First-principles data

formula & space group & system & functional & remark & result \\
\hline
ilmenite TiSnO3 & - & - & r2SCAN+U+rVV10 & - & magnetic moment per atom 0.0 Bohr magnetons per atom \\
Zr2TiSnO8 & P2 & - & r²SCAN & - & magnetic moment per atom 0.0 Bohr magnetons per atom \\
Mn4FeAl5 (103) surface & P4/mmm & - & r²SCAN & - & surface energy 1.7 J/m^2 \\
Mn15Ni16Ru & Fm-3m & - & r²SCAN & - & theoretical density 7.80 g/cm3; energy above the convex hull of competing phases 35 meV/atom; energy of cohesion 4.28 eV atom⁻¹; DOS(E_F) 0.59 per eV per atom \\
Y2RhGa & Fm-3m & - & r2SCAN+rVV10 & with most of the surface rearranged & area-weighted mean surface energy from the Wulff construction 1.33 J/m^2; largest {hkl} Wulff area fraction 53 %; flatness of the Wulff polyhedron 1; elongation of the Wulff polyhedron 1; Wulff crystal sphericity 0.97; formation energy of a 5 nm nanoparticle -0.504 eV atom⁻¹ \\
NbNi4 & Imma & (011) surface, no spin & r²SCAN & - & surface energy 2.5 J/m^2 \\
pyroxene-type BiGaO3 & - & - & r2SCAN+rVV10 & - & vertical energy gap from the conduction band edge to the next band up 1.86 eV; minimum VB1–VB2 splitting over states near the VBM 0.09 eV; smallest principal effective mass of holes 1.32 m_0; hole effective mass in the heaviest direction 1.90 m_0; energy separation between the VBM and the opposite-spin valence band edge 0.00 eV; VB1–VB2 splitting at the VBM 0.55 eV \\
Zr3In2Al & P4/mmm & - & r2SCAN+rVV10 & - & elongation of the Wulff polyhedron 1.17; flatness of the Wulff polyhedron 1; area-weighted mean surface energy from the Wulff construction 1.68 J/m^2; formation energy of a 5 nm nanoparticle -0.185 eV atom⁻¹; Wulff crystal sphericity 0.94 \\
TlBC4N4 & I4_1/a & - & r2SCAN+rVV10 & - & V/N 17 Å³/atom \\
Sc2SiP & Cmcm & (010) surface & r2SCAN+rVV10 & - & vacuum work function 4.2 eV \\
Cs3CuS2 & R-3c & - & r²SCAN & - & V/N 39 Å³/atom \\
Cd2SeS & P-4m2 & - & DD-r2SCANH with spin-orbit coupling & - & calculated electronic band gap 2.0 eV \\
SrLaGa3O7 & Cmm2 & - & r²SCAN & - & formation energy from the elements -2.7 eV atom⁻¹ \\
SrRh2O4 & Pmmn & - & r²SCAN & - & B_0 136 GPa \\
YBi3O6 & Ia-3 & - & HSE & - & calculated electronic band gap 3.6 eV \\
Nd2Bi (001) surface & I4/mmm & - & r2SCAN+rVV10 & - & vacuum work function 2.6 eV \\
Y3SCl3 & R-3 & - & r2SCAN+rVV10 & the magnetic order is undecided & magnetic moment per atom 0.0 Bohr magnetons per atom \\
Al7BN8 & Cm & N_{i} center & r2SCAN, against HSE06's band edges & - & depth of the donor charge transition level from the CBM 3.61 eV; acceptor level above the VBM 2.66 eV; depth of the defect's deepest level from the nearer band edge 2.43 eV \\
Cu2HgSiSe3S & Cm & - & HSE & - & magnetic moment per atom 0.0 Bohr magnetons per atom \\
CaAl2O4 & P21/m & - & HSE & - & N_v*K* (electrons, HSE06) 1; minimum eigenvalue of the electron effective mass tensor at the HSE06 level 0.66 m_0; m_e* (HSE06, heaviest direction) 0.94 m_0; smallest HSE06 direct gap between the first and second conduction bands near the band edge 0.34 eV; assured electron complexity factor (HSE06) 0.9; assured HSE06 electron DOS effective mass 0.47 m_0 \\
TlPdSe & C2/m & (100) surface & r²SCAN & - & C adsorption energy (r2SCAN) 5.404 eV \\
Ag2BeSnS4 & I-42m & - & r²SCAN & - & minimum swap energy ΔE_swap over pairs of unlike atoms 0.84 eV \\
Y2IrGe2 & C2/m & - & HSE & - & calculated electronic band gap 0.0 eV \\
TbTi4N6 & C2/m & - & r²SCAN & - & V/N 11 Å³/atom \\